tetragonal Cu2 Ge2 Ho1 (space group No. 139)
functional: r²SCAN
mass density: 8.82 g/cm³
formation energy with respect to competing phases: -32 meV/atom
DOS(E<sub>F</sub>): 0.21 per eV per atom

CaLa<sub>4</sub>N<sub>4</sub> (space group No. 87)
functional: r²SCAN+rVV10
mass density: 5.99 g/cm³
formation energy with respect to competing phases: 35 meV/atom
cohesive energy: 5.64 eV per atom
DOS(E<sub>F</sub>): 0.26 per eV per atom

tetragonal NaNbO3 (space group P4/mbm)
functional: r²SCAN
mass density: 4.58 g/cm³
formation energy with respect to competing phases: 15 meV/atom
cohesive energy: 5.93 eV per atom
experiment: NaNbO3 (orthorhombic, Pbcm): density 4.55 g/cm³

BaPd4P2 (space group Cmmm)
functional: r²SCAN
mass density: 7.72 g/cm³
formation energy with respect to competing phases: 31 meV/atom
cohesive energy: 4.35 eV per atom
DOS(E<sub>F</sub>): 0.62 per eV per atom

Li3MgPd2 (space group Pmm2)
functional: r²SCAN+rVV10
mass density: 4.84 g/cm³
formation energy with respect to competing phases: 34 meV/atom
cohesive energy: 2.95 eV per atom
DOS(E<sub>F</sub>): 0.27 per eV per atom

Zr<sub>5</sub>Te<sub>8</sub> (space group No. 166)
functional: r²SCAN+rVV10
mass density: 6.50 g/cm³
cohesive energy: 4.88 eV per atom
DOS(E<sub>F</sub>): 0.523 per eV per atom

ScNbC2 (space group R-3m)
functional: r²SCAN+rVV10
mass density: 5.74 g/cm³
formation energy with respect to competing phases: -42 meV/atom
cohesive energy: 7.38 eV per atom
DOS(E<sub>F</sub>): 0.13 per eV per atom

ZrTi<sub>2</sub>Ge (space group No. 63)
functional: r²SCAN
mass density: 5.97 g/cm³
formation energy with respect to competing phases: 4 meV/atom
cohesive energy: 5.34 eV per atom
DOS(E<sub>F</sub>): 0.68 per eV per atom

Nb<sub>54</sub>O (space group No. 123), no spin
functional: r²SCAN
mass density: 8.53 g/cm³
cohesive energy: 6.45 eV per atom
DOS(E<sub>F</sub>): 1.316 per eV per atom

SrSc<sub>2</sub>O (space group No. 166)
functional: r²SCAN
mass density: 3.74 g/cm³
formation energy with respect to competing phases: 338 meV/atom
cohesive energy: 4.44 eV per atom
DOS(E<sub>F</sub>): 0.42 per eV per atom

LaRh<sub>2</sub>Al<sub>2</sub> (space group No. 129)
functional: r²SCAN
mass density: 7.02 g/cm³
formation energy with respect to competing phases: 43 meV/atom
cohesive energy: 5.34 eV per atom
DOS(E<sub>F</sub>): 0.46 per eV per atom

TaRu<sub>5</sub> (space group No. 189)
functional: r²SCAN
mass density: 13.38 g/cm³
formation energy with respect to competing phases: 75 meV/atom
cohesive energy: 6.68 eV per atom
DOS(E<sub>F</sub>): 1.07 per eV per atom

α-vanadium hemicarbide
functional: r²SCAN
mass density: 5.84 g/cm³
formation energy with respect to competing phases: 9 meV/atom
cohesive energy: 6.22 eV per atom
DOS(E<sub>F</sub>): 0.46 per eV per atom
experiment: V2C (phase not stated): density 5.665 g/cm³ (X-ray)

Cu<sub>3</sub>SbS<sub>4</sub> (space group No. 215)
functional: r²SCAN
mass density: 4.72 g/cm³
formation energy with respect to competing phases: 18 meV/atom
cohesive energy: 3.56 eV per atom
DOS(E<sub>F</sub>): 0.21 per eV per atom
experiment: Cu3SbS4 (famatinite, I-42m): density 4.635 g/cm³ (300 K)

Hf<sub>2</sub>Ni<sub>7</sub> (space group No. 12)
functional: r²SCAN
mass density: 11.40 g/cm³
formation energy with respect to competing phases: 16 meV/atom
cohesive energy: 5.46 eV per atom
DOS(E<sub>F</sub>): 0.79 per eV per atom

Fe2Ga (space group Pnma)
functional: r²SCAN
mass density: 8.08 g/cm³
formation energy with respect to competing phases: 26 meV/atom
cohesive energy: 4.15 eV per atom
DOS(E<sub>F</sub>): 0.41 per eV per atom

ordered LiIn<sub>0.5</sub>Al<sub>0.5</sub>S<sub>2</sub> (space group No. 82)
functional: r²SCAN+rVV10
mass density: 2.81 g/cm³
formation energy with respect to competing phases: 1 meV/atom
cohesive energy: 4.03 eV per atom

Ca<sub>2</sub>Ni<sub>2</sub>Zn (space group No. 71)
functional: r²SCAN+rVV10
mass density: 4.68 g/cm³
formation energy with respect to competing phases: -7 meV/atom
cohesive energy: 3.37 eV per atom
DOS(E<sub>F</sub>): 0.50 per eV per atom

TiZn<sub>2</sub>In (space group No. 123)
functional: r²SCAN+rVV10
mass density: 7.49 g/cm³
formation energy with respect to competing phases: -6 meV/atom
cohesive energy: 2.97 eV per atom
DOS(E<sub>F</sub>): 0.41 per eV per atom

RhAsPo (space group P213)
functional: r²SCAN
mass density: 10.15 g/cm³
cohesive energy: 3.87 eV per atom

PtSiSb (space group No. 61)
functional: r²SCAN+rVV10
mass density: 9.88 g/cm³
formation energy with respect to competing phases: -24 meV/atom
cohesive energy: 5.10 eV per atom

thallium antimony ditelluride (space group No. 166)
functional: r²SCAN
mass density: 7.05 g/cm³
formation energy with respect to competing phases: -24 meV/atom
cohesive energy: 2.54 eV per atom
experiment: density 7.34 g/cm³ (X-ray density)

Hg<sub>2</sub>CdTe<sub>2</sub>Se (space group No. 36)
functional: r²SCAN
mass density: 7.05 g/cm³
formation energy with respect to competing phases: 37 meV/atom
cohesive energy: 1.86 eV per atom

ordered CdTe<sub>0.8</sub>Se<sub>0.2</sub> (space group No. 156)
functional: r²SCAN+rVV10
mass density: 5.74 g/cm³
formation energy with respect to competing phases: 14 meV/atom
cohesive energy: 2.48 eV per atom